Simulation summary

[GFN1-xTB (tight binding)] tetragonal Al5P4As [I-4, no. 82] (remark: without LO-TO splitting): top zone-centre optical mode = 398 cm⁻¹
[HLE17] rhombohedral Pb3CdSTe3 [R3m, no. 160]: m_h* (harmonic average over directions) = 0.431 mₑ